First-principles data

Task: estimate the optB88-vdW result for a (100) slab of tetragonal Nb$_4$Mo (I4/m) (10.9 Å film) (remark: doubtful: it includes the strain energy of another functional's geometry).
Answer: surface energy σ 2.80 J/m²

Q: What does EAM (force field) give for a (001) slab of tetragonal AuCu$_2$ (I4$_1$/amd) (11.5 Å film)?
A: The surface energy σ is 1.31 J/m².

Q: What does HSE06 give for a (110) slab of monoclinic In$_6$Ga$_2$Bi (C2/m) (8.5 Å film) (remark: doubtful: it includes the strain energy of another functional's geometry)?
A: The surface energy σ is 0.35 J/m².

Q: What does HSE06 give for a (100) slab of tetragonal NiAg$_2$Cu$_4$ (I4mm) (4.1 Å film) (remark: doubtful: it includes the strain energy of another functional's geometry)?
A: The surface energy σ is 1.17 J/m².

Task: estimate the r2SCAN result for a (10-10) slab of trigonal Ru$_2$Ir (P-3m1) (9.4 Å film).
Answer: surface energy σ 3.07 J/m²

Q: What does PET-MAD-S 1.6 (machine-learned potential) give for a (110) slab of tetragonal Hf$_4$C$_3$N (P4/mmm) (4.6 Å film)?
A: The surface energy σ is 1.87 J/m².

Task: estimate the TM result for the (11-20) surface of Ba4N2HBr (R-3m) (10.0 Å film) (remark: doubtful: it includes the strain energy of another functional's geometry).
Answer: surface energy σ 0.60 J/m²

Q: What does PET-OMat-S (machine-learned potential) give for a (11-20) slab of trigonal MgYAlGe$_2$ (P3m1) (4.2 Å film)?
A: The surface energy σ is 0.83 J/m².

Q: What does PET-OMat-S (machine-learned potential) give for a (001) slab of orthorhombic Sc$_3$GeS$_2$ (Immm) (22.3 Å film)?
A: The surface energy σ is 0.95 J/m².

Task: estimate the LDA result for a (110) slab of tetragonal Mg$_2$PtSn (P4/mmm) (6.6 Å film).
Answer: surface energy σ 1.13 J/m²

Task: estimate the r2SCAN result for a (10-11) slab of rhombohedral Rh$_2$AgSn$_4$ (R-3m) (3.6 Å film).
Answer: surface energy σ 0.86 J/m²

Q: What does PBEsol give for the (11-20) surface of ScTlGeCl6 (P312) (6.7 Å film)?
A: The surface energy σ is 0.13 J/m².

Q: What does r2SCAN give for a (10-11) slab of rhombohedral Pd$_2$NiGe$_4$ (R-3m) (9.9 Å film)?
A: The surface energy σ is 0.85 J/m².

Task: estimate the r2SCAN+D3(BJ)-ATM result for a (001) slab of monoclinic CuZrF$_6$ (C2/m) (4.1 Å film) (remark: doubtful: it includes the strain energy of another functional's geometry).
Answer: surface energy σ 0.30 J/m²

Task: estimate the r2SCAN result for a (11-20) slab of trigonal AuCuSnBi (P3m1) (8.7 Å film).
Answer: surface energy σ 0.62 J/m²

Q: What does HSE06 give for a (110) slab of tetragonal AgIn$_4$ (I4/m) (9.8 Å film) (remark: doubtful: it includes the strain energy of another functional's geometry)?
A: The surface energy σ is 0.36 J/m².

Task: estimate the r2SCAN+rVV10+SOC result for a (11-20) slab of trigonal ZrNbAlC (P-3m1) (8.0 Å film).
Answer: surface energy σ 2.53 J/m²

Task: estimate the LDA result for a (001) slab of tetragonal MnGaSi (I4/mmm) (9.2 Å film) (remark: doubtful: it includes the strain energy of another functional's geometry).
Answer: surface energy σ 1.18 J/m²

Task: estimate the MS-PBEl result for a (010) slab of orthorhombic Fe$_5$Zn (Cmmm) (5.9 Å film) (remark: doubtful: it includes the strain energy of another functional's geometry).
Answer: surface energy σ 2.70 J/m²

Task: estimate the PBEsol result for a (110) slab of cubic VCrFe$_2$ (F-43m) (8.0 Å film).
Answer: surface energy σ 3.08 J/m²

Q: What does r2SCAN give for a (010) slab of orthorhombic MgHf$_2$O$_5$ (Cmcm) (10.3 Å film)?
A: The surface energy σ is 1.94 J/m².

Q: What does rev-vdW-DF2 give for a (10-10) slab of trigonal NiCuAl$_4$ (P-3m1) (9.8 Å film) (remark: doubtful: it includes the strain energy of another functional's geometry)?
A: The surface energy σ is 1.26 J/m².

Task: estimate the r2SCAN+D3(BJ)-ATM result for a (100) slab of tetragonal Li$_2$MgTiO$_4$ (I-4m2) (4.0 Å film).
Answer: surface energy σ 0.90 J/m²

Task: estimate the PBEsol result for a (010) slab of orthorhombic CsK$_2$CdF$_5$ (Immm) (9.6 Å film).
Answer: surface energy σ 0.46 J/m²